crystal & symmetry & system & method & result \\
\hline
monoclinic Mg$_{6}$Hf$_{2}$ZrIn$_{3}$ & No. 12 & at 2 GPa & DFT-LDA & electronic density of states near the Fermi level (within about 0.4 eV) 0.451 states/eV per atom \\
orthorhombic Ga$_{4}$AlN$_{4}$As & No. 44 & - & rMS-RPBEl & mean atomic volume 13.3 Å³/atom \\